First-principles data

With r2SCAN, we obtain for Mg2RhGa (P63/mmc) a ħω_p (intraband, unscreened) of 5.72 eV, a lowest principal unscreened plasma frequency of 4.33 eV, an energy of the lowest plasmon mode of 14.18 eV, a localized surface plasmon resonance quality factor −ε$_{1}$/ε$_{2}$ at 633 nm of 0.09, a solar absorptance of an opaque sample of 37 % and a visible transmittance T$_{vis}$ at a film thickness of 10 nm of 30 %. Calculations on Na$_{3}$TlIn$_{2}$Br$_{6}$ (C2/m) with r2SCAN+rVV10 shifted to the HSE06 gap yield an E$_{onset}$ (direct absorption, α = 1/μm) of 3.50 eV, a computed onset–gap separation (E$_{onset}$ − E$_{gap}$) of 0.52 eV, an E$_{onset}$ (direct absorption, α = 10/μm) of 3.81 eV, an α$_{dir}$(589 nm) of 0.00 per μm and a theoretical maximum power conversion efficiency of a 0.5 μm thick solar cell from direct absorption of 1.1 %. Calculations on C20H12Ag2O4 (C2/c) with r2SCAN+rVV10 yield a Pugh's ductility index (B/G) of 1.84, a longitudinal wave speed c$_{L}$ of 3.74 km/s, a sound velocity v$_{T}$ (shear mode) of 2.10 km/s, an average speed of sound of 2.34 km/s, a Debye temp. of 320 K and a κ$_{L}$,min of 0.94 W/(m·K). With r2SCAN, we obtain for V$_{4}$NiGeC$_{2}$ (P$\bar{6}$m2) a magnitude of e²qQ/h at the Ge site of 90.8 MHz, a highest Ge NQR frequency of 15.1 MHz and a zz component of the C electric-field-gradient tensor in its principal axis system of -0.01 ×10²¹ V/m². Calculations on FeNbTe$_{4}$ (Pmn2$_{1}$) with r2SCAN+rVV10 yield a total DOS at the Fermi energy calculated with SOC of 0.30 per eV per atom. With r2SCAN, we obtain for MgInF6 (Fm-3m) a ħω_p (intraband, unscreened) of 1.36 eV, an energy of the lowest plasmon mode of 1.39 eV, an energy width of the transparent range above the plasmon of 9.01 eV, a solar absorptance of an opaque sample of 85 %, a visible transmittance T$_{vis}$ at a film thickness of 10 nm of 100 % and a mean imaginary dielectric constant ε₂ due to interband transitions at wavelengths of 800 to 2500 nm of 0.78. Calculations on La$_{8}$RhAg$_{2}$ (C2/m) with r2SCAN yield a formation energy from the elements of -0.23 eV/atom. With r2SCAN with spin–orbit coupling, we obtain for spinel Y$_{2}$MgS$_{4}$ (Fd$\bar{3}$m) a spin-orbit splitting energy Δ$_{0}$ of the valence band of 0.094 eV, a VB spin splitting of 0.00 meV, an α (VB spin splitting) of 0.00 eV Å, a conduction-band spin splitting of 0.00 meV and a conduction band spin splitting parameter α$_{c}$ of 0.00 eV Å. With r2SCAN+U, we obtain for Sc$_{2}$CrSbO$_{8}$ (Cmmm) a net magnetic moment μ of 0.08 μB/atom. With r2SCAN, we obtain for LaMg$_{4}$Ir (Pmma) a total DOS at the Fermi energy calculated with SOC of 0.51 per eV per atom and an atomisation energy per atom including spin-orbit effects of 3.18 eV/atom. With r2SCAN, we obtain for PbSnV2O8 (C2/m) a magnitude of e²qQ/h at the V site of 1.87 MHz and a highest V NQR frequency of 0.393 MHz. Calculations on Li3BiMnO6 (C2) with r2SCAN+U yield an O 2p orbital occupancy per atom of 5.0 and a barycentre of the filled part of the O 2p band referenced to the valence band edge E$_{v}$ of -1.79 eV. With r2SCAN+rVV10, we obtain for Cs$_{8}$At$_{3}$Cl$_{4}$ (C2/m) a mean Bader charge on cesium atoms of 0.79 e, a mean Bader charge on astatine atoms of -0.79 e and a mean Bader charge on chlorine atoms of -0.88 e. With r2SCAN, we obtain for Ca$_{2}$Pd$_{2}$Ge$_{3}$ (Cmcm) a B$_{0}$ of 87 GPa. With r2SCAN+rVV10, we obtain for In3Te4 (R-3m) a reflectance (λ = 450 nm) of 50 %, a reflectance (λ = 550 nm) of 42 %, a reflectance (λ = 633 nm) of 43 % and a reflectance (λ = 650 nm) of 43 %. Calculations on C$_{11}$H$_{9}$Cl$_{2}$NO$_{2}$ (P$\bar{1}$) with r2SCAN+rVV10 yield a zz component of the N electric-field-gradient tensor in its principal axis system of -11.8 ×10²¹ V/m², a N quadrupolar asymmetry parameter η$_{Q}$ of 0.76, a magnitude of e²qQ/h at the N site of 5.85 MHz and a highest N NQR frequency of 5.51 MHz. With r2SCAN, we obtain for Y$_{6}$Mg$_{23}$ (Fm$\bar{3}$m) a reflectance (λ = 450 nm) of 69 %, a reflectance (λ = 550 nm) of 69 %, a reflectance (λ = 633 nm) of 63 % and a reflectance (λ = 650 nm) of 63 %. Calculations on PbPd$_{2}$Pa$_{2}$S$_{6}$ (P$\bar{1}$) with r2SCAN shifted to the HSE06 gap yield an index of refraction at 61° to the b-axis for a wavelength of 589 nm of 3.42, a RI at 589 nm (23° from the c axis) of 3.95 and a n (λ = 589 nm, E at 35° to a) of 3.78. Calculations on NaCuCl3 (P-1) with r2SCAN+rVV10 shifted to the HSE06 gap yield an E$_{onset}$ (direct absorption, α = 1/μm) of 2.94 eV, a computed onset–gap separation (E$_{onset}$ − E$_{gap}$) of 0.01 eV, an E$_{onset}$ (direct absorption, α = 10/μm) of 3.10 eV, an α$_{dir}$(589 nm) of 0.00 per μm and a theoretical maximum power conversion efficiency of a 0.5 μm thick solar cell from direct absorption of 5.0 %. With r2SCAN, we obtain for HfZr$_{2}$Rh$_{3}$ (Immm) a 11 component of the elastic stiffness tensor in Voigt notation of 245 GPa, a 12 component of the elastic stiffness tensor in Voigt notation of 160 GPa, a 13 component of the elastic stiffness tensor in Voigt notation of 114 GPa, a 22 component of the elastic stiffness tensor in Voigt notation of 262 GPa, a 23 component of the elastic stiffness tensor in Voigt notation of 148 GPa and a 33 component of the elastic stiffness tensor in Voigt notation of 263 GPa. Calculations on Tl$_{2}$MgUSe$_{4}$ (P2/m) with r2SCAN+rVV10 yield a valence-band separation E$_{v1}$ − E$_{v2}$ within the VBM spin channel of 0.33 eV. With r2SCAN, we obtain for Yb$_{3}$AuIn$_{3}$Ge$_{2}$ (P$\bar{6}$2m) a formation energy from the elements of -0.71 eV/atom. With r2SCAN, we obtain for Ba$_{2}$NiCoN$_{2}$ (Pmmm) a mean Bader charge on barium atoms of 1.27 e, a mean Bader charge on nickel atoms of 0.14 e, a mean Bader charge on cobalt atoms of 0.23 e and a mean Bader charge on nitrogen atoms of -1.46 e. With r2SCAN, we obtain for K$_{3}$(B$_{12}$H$_{12}$)I (R$\bar{3}$m) an average Bader volume of K of 22.7 Å³, an average Bader volume of B of 6.8 Å³, an average Bader volume of H of 11.1 Å³ and an average Bader volume of I of 51.6 Å³.